First-principles data

With GGA-PBEsol, we obtain for Cd2Cu4S3Se3 [P3m1] a bulk modulus of 73 GPa.
With GGA-PBEsol, we obtain for Sc2S2Te [Immm] a bulk modulus of 53 GPa.
Calculations on Be2Zn2TeSe3 [Pm] with GGA-PBEsol yield a bulk modulus of 66 GPa.
With HSE06, we obtain for Mg2SiSe4 [I-42m, No. 121] a bulk modulus of 31 GPa.
With PET-OMAD-S (machine-learned potential), we obtain for zirconium nickel silicide (ZrNiSi2) [P4/nmm, No. 129] a bulk modulus of 137 GPa.
Calculations on sodium platinum sulfide (NaPt2S3) [R-3m, No. 166] with PET-OMAD-S+D3(BJ) (machine-learned potential) yield a bulk modulus of 51 GPa.
Calculations on copper silver oxide (Cu3Ag3O2) [P1, No. 1] with GGA-PBEsol yield a bulk modulus of 132 GPa.
Calculations on VTl3SeS3 [R3m, No. 160] with PET-OMat-S (machine-learned potential) yield a bulk modulus of 20 GPa.
Calculations on titanium gallium oxide (Ti6Ga2O) [Fm-3m, No. 225] with GGA-PBEsol yield a bulk modulus of 148 GPa.
With HSE06, we obtain for LaPdCuZn intermetallic [R3m, No. 160] a bulk modulus of 73 GPa.
Calculations on ordered LiGaSe1.5S0.5 [C2, No. 5] with HISS+SOC yield a bulk modulus of 44 GPa.
With GGA-PBEsol, we obtain for Hg2LiBSe4 [I-4, No. 82] a bulk modulus of 50 GPa.